Relaxed structures from a DFT study of Ti(OiPr)4 adsorbed on bare In0.5Ga0.5As(110)

They can include metastable forms and reference structures, such as a clean host or a free molecule. Learned potentials proposed many of the starting structures, and made any amorphous part.

A slab (As40C12Ga20H28In20O4Ti), relaxed in r2SCAN+rVV10 with the first 32 atoms held:
125
Lattice="14.3476 0 0 -4.7253 13.5471 0 0 0 33" pbc="T T F"
As 2.444 0.86 5
As 12.024 4.247 5
As 7.255 7.634 5
As 2.487 11.021 5
As 9.668 0.518 5.185
As 4.9 3.905 5.185
As 0.132 7.292 5.185
As 9.711 10.679 5.185
In 9.822 3.061 5.726
In 5.054 6.448 5.726
In 0.286 9.835 5.726
In -4.482 13.222 5.726
Ga 2.691 3.124 5.833
Ga -2.077 6.511 5.833
Ga 7.503 9.898 5.833
Ga 2.734 13.285 5.833
As 5.932 0.875 7.337
In 13.05 3.345 7.277
As 1.163 4.262 7.337
In 8.282 6.731 7.277
As 10.743 7.649 7.337
In 3.514 10.118 7.277
As 5.975 11.035 7.337
In -1.255 13.505 7.277
Ga 5.899 3.35 7.38
Ga 1.131 6.737 7.38
Ga 10.71 10.124 7.38
Ga 5.942 13.51 7.38
As 13.013 0.725 7.492
As 8.245 4.112 7.492
As 3.476 7.498 7.492
As -1.292 10.885 7.492
As 9.563 0.812 9.438
As 4.771 4.231 9.423
As 0.032 7.601 9.437
As 9.572 10.997 9.42
As 2.264 0.689 9.529
In 2.314 3.313 9.491
Ga 9.497 3.293 9.469
As 11.862 4.061 9.538
Ga 4.695 6.714 9.512
In 11.924 6.687 9.47
As 7.058 7.483 9.501
Ga -0.034 10.086 9.475
In 7.101 10.11 9.537
As 2.335 10.831 9.538
In 2.376 13.452 9.471
Ga 9.52 13.478 9.49
As 8.312 4.221 11.425
As -1.238 10.999 11.434
As 13.085 0.828 11.5
Ga 8.286 6.676 11.478
As 3.571 7.612 11.542
As 5.789 0.717 11.585
Ga 13.042 3.295 11.598
As 10.615 7.482 11.589
Ga 3.524 10.083 11.601
Ga -1.27 13.459 11.567
In 5.849 3.339 11.661
As 1.04 4.09 11.654
In 1.107 6.721 11.699
In 10.646 10.109 11.659
As 5.876 10.834 11.74
In 5.897 13.458 11.702
Ga 2.631 3.008 13.139
Ga -2.186 6.421 13.112
Ga 2.623 13.222 13.1
In 9.819 3.119 13.202
In 0.254 9.875 13.209
In -4.454 13.225 13.248
In 5.03 6.504 13.405
Ga 7.336 9.805 13.472
As 7.468 7.378 13.643
As 2.585 10.884 13.743
As 2.62 0.664 13.773
As 12.162 4.085 13.784
As 9.395 0.667 13.94
As 4.697 3.966 13.945
As -0.141 7.412 13.955
As 9.554 10.757 13.958
H 2.694 6.798 15.1
H 6.769 11.972 15.125
O 6.484 9.96 15.357
O 4.595 7.426 15.505
H 4.399 11.587 15.726
H 8.518 5.935 15.799
H 9.833 8.011 15.934
C 3.262 7.087 15.995
H 2.621 9.145 15.953
C 6.52 11.3 15.956
Ti 6.088 8.297 16.257
H 3.844 5.056 16.459
C 5.161 11.678 16.5
C 2.591 8.286 16.626
H 8.578 11.068 16.581
H 10.723 6.675 16.688
C 8.583 6.463 16.761
O 7.449 7.315 16.826
C 9.839 7.311 16.773
H 1.545 8.044 16.823
H 5.184 12.719 16.828
C 3.349 5.904 16.934
C 7.615 11.36 17.001
H 2.343 5.597 17.228
H 4.886 11.046 17.343
H 7.7 12.379 17.386
H 3.075 8.556 17.566
H 9.909 7.88 17.703
H 9.356 4.771 17.835
H 3.902 6.178 17.835
H 7.381 10.7 17.838
H 7.59 4.888 17.851
C 8.516 5.464 17.9
O 5.508 8.825 17.86
H 8.564 5.977 18.863
H 5.881 6.553 19.175
C 5.98 8.706 19.205
H 7.077 8.721 19.165
H 5.821 10.834 19.582
H 4.435 7.345 19.841
C 5.525 7.382 19.787
H 4.379 9.9 20.007
C 5.471 9.892 20.003
H 5.923 7.259 20.796
H 5.821 9.823 21.035

A slab (As40C12Ga20H28In20O4Ti), relaxed in r2SCAN+rVV10 with the first 32 atoms held:
125
Lattice="14.3476 0 0 -4.7253 13.5471 0 0 0 33" pbc="T T F"
As 2.444 0.86 5
As 12.024 4.247 5
As 7.255 7.634 5
As 2.487 11.021 5
As 9.668 0.518 5.185
As 4.9 3.905 5.185
As 0.132 7.292 5.185
As 9.711 10.679 5.185
In 9.822 3.061 5.726
In 5.054 6.448 5.726
In 0.286 9.835 5.726
In -4.482 13.222 5.726
Ga 2.691 3.124 5.833
Ga -2.077 6.511 5.833
Ga 7.503 9.898 5.833
Ga 2.734 13.285 5.833
As 5.932 0.875 7.337
In 13.05 3.345 7.277
As 1.163 4.262 7.337
In 8.282 6.731 7.277
As 10.743 7.649 7.337
In 3.514 10.118 7.277
As 5.975 11.035 7.337
In -1.255 13.505 7.277
Ga 5.899 3.35 7.38
Ga 1.131 6.737 7.38
Ga 10.71 10.124 7.38
Ga 5.942 13.51 7.38
As 13.013 0.725 7.492
As 8.245 4.112 7.492
As 3.476 7.498 7.492
As -1.292 10.885 7.492
As 9.57 0.828 9.437
As 4.759 4.222 9.418
As 0.028 7.585 9.44
As 9.584 11.003 9.427
As 2.249 0.709 9.502
In 2.287 3.337 9.54
Ga 9.505 3.313 9.474
As 11.874 4.061 9.539
Ga 4.709 6.704 9.49
In 11.912 6.682 9.472
As 7.075 7.462 9.529
Ga -0.039 10.066 9.47
In 7.126 10.085 9.491
As 2.326 10.834 9.539
In 2.39 13.459 9.469
Ga 9.508 13.486 9.511
As 8.3 4.226 11.432
As -1.222 10.991 11.43
As 13.105 0.842 11.534
As 3.549 7.599 11.501
Ga -1.239 13.445 11.471
As 5.812 0.708 11.591
Ga 13.06 3.312 11.603
Ga 8.269 6.686 11.568
As 10.602 7.493 11.589
Ga 3.507 10.066 11.599
In 5.838 3.335 11.655
As 1.066 4.062 11.747
In 1.085 6.686 11.706
In 10.658 10.116 11.671
As 5.852 10.863 11.654
In 5.918 13.493 11.699
Ga -2.191 6.445 13.106
Ga 7.443 9.785 13.142
Ga 2.633 13.191 13.116
In 9.787 3.097 13.208
In 5.087 6.451 13.249
In 0.282 9.886 13.21
In -4.512 13.285 13.397
Ga 2.537 3.035 13.473
As 2.654 0.611 13.624
As 12.117 4.107 13.746
As 7.434 7.441 13.774
As 2.627 10.854 13.786
As 9.405 0.633 13.959
As 4.754 3.982 13.957
As -0.142 7.433 13.95
As 9.504 10.75 13.956
H 1.826 5.17 15.097
H 7.585 13.336 15.257
O 1.721 3.147 15.377
O -0.199 0.651 15.488
H -1.189 12.449 15.681
H 4.985 0.892 15.843
H 11.991 2.17 15.831
H -0.485 4.568 15.826
C 1.667 4.499 15.951
C 12.887 0.229 16.082
Ti 1.337 1.458 16.237
H 3.756 4.442 16.517
C 0.306 4.781 16.546
H 1.082 13.016 16.511
C 12.134 1.427 16.616
C 4.973 0.16 16.653
H 8.98 11.876 16.696
C -1.064 12.945 16.654
O 2.583 0.313 16.778
H 0.246 5.84 16.805
H 11.151 1.111 16.972
C 2.785 4.675 16.955
C 8.422 12.71 17.125
H 2.801 5.709 17.305
H 12.677 1.892 17.44
H 0.142 4.188 17.445
H 7.475 12.329 17.511
H 5.114 0.683 17.602
H -0.378 11.171 17.657
H -2.131 11.415 17.738
H 2.619 4.027 17.817
C -1.164 11.921 17.768
O 0.793 1.938 17.871
H 8.991 13.123 17.961
H -1.047 12.402 18.742
H 1.224 0.375 19.114
H 3.149 1.942 19.086
C 1.05 1.456 19.194
H 13.293 1.228 19.65
C 2.3 2.11 19.75
H 2.15 3.184 19.873
C -0.172 1.725 20.052
H -0.369 2.798 20.097
H 2.536 1.684 20.727
H -0.004 1.361 21.067

A slab (As40C12Ga20H28In20O4Ti), relaxed in r2SCAN+rVV10 with the first 32 atoms held:
125
Lattice="14.3476 0 0 -4.7253 13.5471 0 0 0 33" pbc="T T F"
As 2.444 0.86 5
As 12.024 4.247 5
As 7.255 7.634 5
As 2.487 11.021 5
As 9.668 0.518 5.185
As 4.9 3.905 5.185
As 0.132 7.292 5.185
As 9.711 10.679 5.185
In 9.822 3.061 5.726
In 5.054 6.448 5.726
In 0.286 9.835 5.726
In -4.482 13.222 5.726
Ga 2.691 3.124 5.833
Ga -2.077 6.511 5.833
Ga 7.503 9.898 5.833
Ga 2.734 13.285 5.833
As 5.932 0.875 7.337
In 13.05 3.345 7.277
As 1.163 4.262 7.337
In 8.282 6.731 7.277
As 10.743 7.649 7.337
In 3.514 10.118 7.277
As 5.975 11.035 7.337
In -1.255 13.505 7.277
Ga 5.899 3.35 7.38
Ga 1.131 6.737 7.38
Ga 10.71 10.124 7.38
Ga 5.942 13.51 7.38
As 13.013 0.725 7.492
As 8.245 4.112 7.492
As 3.476 7.498 7.492
As -1.292 10.885 7.492
As 9.541 0.842 9.427
As 4.8 4.215 9.435
As -0.006 7.609 9.423
As 9.606 10.974 9.437
As 2.283 0.675 9.539
In 2.344 3.301 9.47
Ga 9.463 3.326 9.509
As 11.824 4.101 9.495
Ga 4.736 6.7 9.475
In 11.868 6.727 9.538
As 7.106 7.445 9.543
Ga -0.058 10.09 9.49
In 7.144 10.066 9.472
As 2.309 10.848 9.529
In 2.359 13.472 9.49
Ga 9.539 13.454 9.47
As 13.078 0.842 11.424
As 3.535 7.611 11.438
Ga 13.047 3.299 11.472
As 8.34 4.226 11.535
As -1.218 10.987 11.5
As 1.034 4.095 11.588
Ga 8.294 6.697 11.61
Ga 3.501 10.071 11.568
As 5.837 10.873 11.592
Ga -1.261 13.454 11.598
As 5.809 0.702 11.652
In 5.877 3.332 11.694
In 1.07 6.721 11.664
As 10.645 7.452 11.743
In 10.666 10.076 11.701
In 5.894 13.496 11.668
Ga 2.587 3.033 13.106
Ga 7.395 9.829 13.11
Ga 2.675 13.169 13.138
In 5.03 6.487 13.212
In 0.317 9.836 13.248
In -4.488 13.29 13.202
In 9.804 3.117 13.39
Ga -2.238 6.416 13.467
As 12.238 3.995 13.638
As 2.584 0.699 13.782
As 7.363 7.491 13.765
As 2.664 10.825 13.773
As 4.631 4.02 13.948
As 9.441 10.837 13.938
As 9.462 0.582 13.95
As -0.023 7.369 13.965
H 7.565 3.034 15.234
H -2.656 8.558 15.177
H 12.91 1.782 15.433
O 11.254 6.571 15.372
O 9.332 4.029 15.478
H 0.101 3.831 15.607
H 9.275 8.319 15.699
H 7.099 5.415 15.791
C 11.365 7.897 15.99
C 8.095 3.526 16.061
Ti 10.779 4.938 16.281
C 12.934 1.685 16.521
C 10.021 8.367 16.493
C 7.239 4.664 16.57
H 9.031 1.69 16.701
C 0.117 3.699 16.691
H -0.965 7.518 16.667
H 13.738 1 16.8
H 11.984 1.261 16.85
H 6.257 4.277 16.85
H 10.102 9.407 16.816
O 12.077 3.903 16.868
H 0.968 3.07 16.958
C 8.421 2.492 17.119
C -1.918 7.863 17.068
C 13.173 3.046 17.152
H 0.244 4.678 17.156
H 9.683 7.76 17.33
H 7.694 5.145 17.436
H 7.499 2.056 17.51
H -1.779 8.864 17.482
O 10.05 5.484 17.807
H 8.962 2.952 17.95
H -2.224 7.199 17.881
H 13.193 2.938 18.246
C 9.91 5.322 19.212
H 11.167 3.568 19.331
H 8.993 4.736 19.363
H 8.868 7.203 19.431
H 12.019 5.095 19.599
H 10.613 7.301 19.721
C 11.088 4.556 19.785
C 9.725 6.683 19.859
H 10.962 4.437 20.863
H 9.553 6.56 20.93

A slab (As40C12Ga20H28In20O4Ti), relaxed in r2SCAN+rVV10 with the first 32 atoms held:
125
Lattice="14.3476 0 0 -4.7253 13.5471 0 0 0 33" pbc="T T F"
As 2.444 0.86 5
As 12.024 4.247 5
As 7.255 7.634 5
As 2.487 11.021 5
As 9.668 0.518 5.185
As 4.9 3.905 5.185
As 0.132 7.292 5.185
As 9.711 10.679 5.185
In 9.822 3.061 5.726
In 5.054 6.448 5.726
In 0.286 9.835 5.726
In -4.482 13.222 5.726
Ga 2.691 3.124 5.833
Ga -2.077 6.511 5.833
Ga 7.503 9.898 5.833
Ga 2.734 13.285 5.833
As 5.932 0.875 7.337
In 13.05 3.345 7.277
As 1.163 4.262 7.337
In 8.282 6.731 7.277
As 10.743 7.649 7.337
In 3.514 10.118 7.277
As 5.975 11.035 7.337
In -1.255 13.505 7.277
Ga 5.899 3.35 7.38
Ga 1.131 6.737 7.38
Ga 10.71 10.124 7.38
Ga 5.942 13.51 7.38
As 13.013 0.725 7.492
As 8.245 4.112 7.492
As 3.476 7.498 7.492
As -1.292 10.885 7.492
As 9.576 0.83 9.437
As 4.763 4.218 9.424
As 0.023 7.584 9.434
As 9.583 11.004 9.427
As 2.252 0.699 9.516
In 2.294 3.333 9.527
Ga 9.494 3.315 9.477
As 11.86 4.059 9.538
Ga 4.706 6.699 9.49
In 11.906 6.681 9.477
As 7.072 7.462 9.527
Ga -0.033 10.053 9.456
In 7.126 10.085 9.49
As 2.327 10.834 9.534
In 2.402 13.458 9.459
Ga 9.504 13.486 9.526
As 8.284 4.227 11.432
As -1.214 10.937 11.43
Ga -1.173 13.369 11.422
As 3.551 7.597 11.5
As 5.823 0.713 11.577
As 13.101 0.85 11.559
Ga 13.03 3.324 11.614
Ga 8.263 6.686 11.566
As 10.6 7.487 11.599
Ga 3.515 10.061 11.585
As 5.855 10.869 11.649
In 5.816 3.348 11.686
As 1.026 4.097 11.681
In 1.077 6.71 11.708
In 10.648 10.113 11.67
In 5.91 13.501 11.709
Ga -2.203 6.429 13.127
Ga 7.435 9.781 13.139
Ga 2.625 13.176 13.097
In 9.773 3.105 13.209
In 0.296 9.862 13.229
In 5.08 6.448 13.259
Ga 2.463 3.111 13.415
As 2.627 0.684 13.487
In -4.575 13.297 13.478
As 12.105 4.092 13.778
As 7.431 7.44 13.773
As 2.643 10.841 13.765
As 9.368 0.642 13.947
As 4.697 3.987 13.972
As -0.148 7.414 13.975
As 9.501 10.738 13.956
H 0.483 4.656 14.938
H -1.665 11.57 14.99
O 1.534 2.916 15.124
H 7.238 12.98 15.123
O -0.051 0.532 15.705
H 2.75 5.288 15.682
C 0.946 4.09 15.756
H 0.292 12.865 15.772
Ti 1.763 1.055 15.955
C -1.56 11.798 16.067
H 0.505 11.159 16.198
C 7.361 13.292 16.162
H 11.711 0.767 16.252
H -0.847 3.007 16.277
O -2.304 12.968 16.316
C 2.016 4.941 16.41
C -0.098 12.051 16.387
H 9.19 12.199 16.448
H -3.194 10.503 16.623
C 8.81 13.221 16.585
C -0.142 3.699 16.736
H -1.606 9.726 16.656
H 6.743 12.637 16.778
H 1.553 5.819 16.867
C -2.144 10.651 16.874
H -0.692 4.597 17.025
H 2.532 4.367 17.182
H 4.876 1.407 17.349
H 0.013 12.321 17.44
O 2.264 1.788 17.524
H 0.285 3.249 17.633
H -2.056 10.862 17.943
C 13.737 0.088 18.03
H 13.413 1.12 18.183
H 4.58 2.928 18.201
H 0.437 0 18.324
C 4.533 1.841 18.29
C 3.111 1.401 18.594
H 3.076 0.303 18.664
H 8.422 12.987 18.68
H 5.212 1.525 19.085
H 2.598 3.103 19.809
C 2.575 2.013 19.876
H 1.546 1.699 20.054
H 3.184 1.705 20.728

The free adsorbate (C12H28O4Ti), relaxed in r2SCAN+rVV10:
45
C12H28O4Ti
Ti -0.162 0.035 -0.86
C -2.351 -2.635 -0.874
C -2.785 -1.323 -1.509
C -3.814 -0.589 -0.664
O -1.667 -0.484 -1.725
H -1.582 -3.117 -1.478
H -1.94 -2.452 0.123
H -3.198 -3.316 -0.776
H -3.215 -1.532 -2.498
H -4.708 -1.2 -0.524
H -3.39 -0.358 0.317
H -4.101 0.347 -1.142
C 3.325 -0.897 -1.02
C 2.247 -1.95 -0.829
C 2.507 -2.83 0.382
O 0.986 -1.336 -0.681
H 3.086 -0.253 -1.868
H 3.398 -0.274 -0.124
H 4.296 -1.364 -1.196
H 2.2 -2.582 -1.727
H 1.707 -3.561 0.501
H 3.454 -3.362 0.277
H 2.552 -2.215 1.285
C -0.582 -1 2.628
C -0.171 0.384 2.154
C -0.773 1.492 3
O -0.583 0.569 0.812
H -0.248 -1.172 3.654
H -1.67 -1.096 2.597
H -0.143 -1.764 1.986
H 0.926 0.46 2.191
H -1.863 1.433 2.967
H -0.47 2.469 2.623
H -0.45 1.404 4.039
C 1.922 2.916 -0.43
C 0.942 2.771 -1.584
C -0.312 3.605 -1.377
O 0.586 1.413 -1.755
H 2.241 3.954 -0.319
H 2.805 2.298 -0.596
H 1.444 2.6 0.502
H 1.435 3.085 -2.514
H -0.064 4.666 -1.307
H -1.004 3.462 -2.207
H -0.809 3.301 -0.453
